DFT results

Compound, Case, Method, Remark, As 3d core-electron binding energy shift (ΔCEBE) relative to the pristine lattice [eV], Initial-state contribution to the As 3d core-level shift relative to the perfect crystal [eV], ΔEB(As 3d) due to final-state effects (vs. the pristine host) [eV]
cubic gallium(III) arsenide, "Cu(Ga), charge -2, atom: As with 1 Cu at 2.36 Å and 3 Ga at 2.42 Å, 2.4 Å from the defect", r2SCAN ΔSCF, such values missed their lab check; one k-point can split like atoms by about 0.3 eV, -0.91, -0.92, 0.01